HSE06 predicts that rubidium perchlorate (F-43m) has a computed minimum vertical gap between the valence and conduction bands of 7.13 eV, a ρ of 2.63 g/cm^3 and a signed distance to the hull of all other phases (positive above) of 87 meV/atom. Experimentally, RbClO4 (Pnma) has a density of 3.01 g/cm³. r2SCAN gives ThIr3B (Pm-3m) a cell volume per atom of 15.8 Å3/atom. a calculation of effective masses (r2SCAN on HSE06's structure, without spin-orbit coupling) gives LiSrSb (Pnma) a mh* along the lightest direction of 0.19 mₑ, a hole effective mass in the heaviest direction of 0.84 mₑ, an energy separation between the highest and second-highest valence bands at the VBM k-point of 0.14 eV, a minimum CB to CB+1 separation ΔE_min around the CBM of 0.46 eV, a minimum VB1–VB2 splitting over states near the VBM of 0.08 eV and a larger of the average electron and hole effective masses in r2SCAN of 0.44 mₑ. linear response in r2SCAN predicts that BaLaPt2 (P21/m) has an electron-phonon coupling constant λ (r2SCAN) of 0.30.